DFT results

1. monoclinic ZrO2 (P21/c), Ge on Zr's site next to La on Zr's site, charge 0, spin 1/2, about C1 symmetry, nucleus: Zr with 7 O at 2.06 to 2.21 Å, 2.18 Å from the atom with the most spin: DD-PBE0 on HSE06 geometries (remark: a lower, rearranged state exists; the isotropic part lacks core polarization) axial ⁹¹Zr hyperfine coupling b (A∥ = a + 2b) 0.32 MHz
2. hydroxylated α-Al2O3(0001), with 15.3 bridging OH per nm², band of the torsion of CH3 bonded to Al (one mode per cell) at the reacting site after the step O-SiMe3* + Al2Me6 → O-Al2Me5* + SiMe4 (earlier: SiMe3(NMe2) binds at O-H and loses NMe2 as HNMe2), 1.4 nm² cell: r²SCAN+rVV10 (remark: such values missed their lab check in r2SCAN+rVV10; the product may have lower forms; less sure, as it couples to atoms that were held) harmonic wavenumber 318 cm-1, harmonic wavenumber with D in place of H 271 cm-1
3. amorphous ZrO₂ on an amorphous Al₂O₃ substrate, O atom (bonded to 3 Al at 1.75 to 1.96 Å; 4.3 Å from the defect's centre; 4.7 Å into the amorphous Al2O3 from the interface) at an O vacancy (charge +2; 3.0 Å into the amorphous Al2O3 from the interface) in a stack: PBEsol ΔSCF on HSE06 geometries (remark: atoms' shifts narrowly missed their lab check; one small model of the interface; includes a wider rearrangement of the stack) core-level O 1s binding-energy shift (relative to the same atom without the defect) 1.43 eV, initial-state part of the O 1s shift (relative to the same atom without the defect) 1.45 eV, final-state (screening) part of the O 1s shift (relative to the same atom without the defect) -0.02 eV
4. RuTi (Pm-3m, cubic), (111) slab, outermost Ru atom on the Ru-terminated side of a relaxed Ti/Ru-terminated slab, 15.9 Å thick, 1×1 surface cell, interlayer spacing 0.89 Å at the cut: DFT-r2SCAN (remark: r2SCAN probably overstates the clean faces' magnetism) outward displacement from the bulk site -0.24 Å, lateral displacement from the bulk site 0.00 Å, Bader charge -1.01 e, shortest Ru-Ti distance 2.37 Å, atomic magnetic moment 0.14 μB
5. SiH₃SiH₂ on Si-terminated Mo₃Si(110) with 3.7 preadsorbed PF₃ per nm², surface cell area 1.35 nm²: optB88-vdW//rev-vdW-DF2 (remark: the same calculation in rev-vdW-DF2 missed its lab check on clean surfaces; the layer rearranges into a higher form than its reference, and a lower one may exist) formation energy (against SiH4(g) and H2(g)) -0.96 eV
6. cobalt disilicide (Fm-3m, cubic), vacancy-mediated migration of iridium, from substitutional Ir on the Si sublattice plus an Si vacancy, the most stable pair having Ir on an Co site: DFT-r2SCAN (remark: this method missed its lab check; an upper bound; a lower path may be missing) activation energy of diffusion at a fixed vacancy concentration 1.86 eV
7. copper (Fm-3m, cubic), cleavage fracture on a (111) plane decorated with Ru_Cu substitutional defects, after cleavage and relaxation with Ru left on the surface, electrically neutral slab, plane-to-plane distance 2.06 Å where cut, Ru areal density in the plane 18.09 atoms/nm² or 1 per primitive mesh: DFT-r2SCAN Bader charge of Ru -0.06 e, shortest Ru-Ru distance 2.527 Å, height of Ru above the outermost host atom 2.19 Å, magnetic moment of Ru 0.59 μB
8. α-gallium mononitride, O_N–Hᵢ, N↑ − N↓ equivalent to 0 μB at q = +2 and 1 μB at q = +1, higher-lying local minimum at q = +2: DFT-HSE06 (remark: one charge is never the lowest (negative U); the pair isn't bound at some charges; such energies were too low in their lab check) vertical photoionization energy (electron release from charge +1) 1.44 eV, vertical emission energy if radiative (hole capture at charge +1) 1.78 eV
9. α-quartz SiO2(10-10) with 7.6 vicinal silanols per nm², Al atom (in C2H6Al; bonded to 2 C, and to 2 O of the surface) of the adsorbed product of the step O-H* + AlMe3 → O-AlMe2* + CH4, coverage 0.76 per nm²: r²SCAN ΔSCF on r²SCAN+rVV10 geometries (remark: its lab check passed, but had no case like this; its calibration, in a metal, may not carry over; the product may have lower forms) core-level Al 2p3/2 binding energy (from the vacuum level of the adsorbate-free surface, calibrated to one measured line) 78.89 eV
10. interstitial Cu near the interface of amorphous Al2O3 on amorphous InGa3Zn2O8, 1.0 Å into the amorphous InGa3Zn2O8 from interface 2, bonded to 4 O at charge +3, bonded to 2 O at charge +1: TASK (remark: one site in one model; shallow levels aren't counted; includes a wider rearrangement of the stack; the defect moves or rebonds away from this site) stable charge with the Fermi level at the VBM of amorphous InGa3Zn2O8 3 e, stable charge with the Fermi level at the CBM of amorphous InGa3Zn2O8 1 e
11. perovskite CaTiO₃:Pb (6 Pb_Ca per 8 f.u.), one quasi-random cell, stress-free, space group Pmm2, pseudocubic axes a ≤ b ≤ c, single domain at 0 K and fixed strain: r²SCAN+rVV10 with PBEsol's Born charges and ε∞ (remark: this method missed its lab check; functionals give different forms of the perovskite cell; the cell is polar, so this may be a frozen ferroelectric's response; r2SCAN+rVV10 overestimates undoped CaTiO3's permittivity) mean static permittivity 45.7, static permittivity along a 58.0, static permittivity along b 58.7, static permittivity along c 20.4
12. interstitial N₂ molecule in amorphous In-Ga-Zn oxide (In:Ga:Zn = 2:2:1), void-adjacent site average: DD-PBE0 + transition-state theory with r²SCAN prefactors (remark: a learned potential made the glass; not checked against measurements; a lower hop is often missed; one hop doesn't show how mobile it is) log10 of the lowest-barrier hop's rate per second (charge 0, N2 moves to another place, at 100 °C) -4.4, log10 of the lowest-barrier hop's rate per second (charge 0, N2 moves to another place, at 250 °C) 0.5, log10 of the lowest-barrier hop's rate per second (charge 0, N2 moves to another place, at 400 °C) 3.1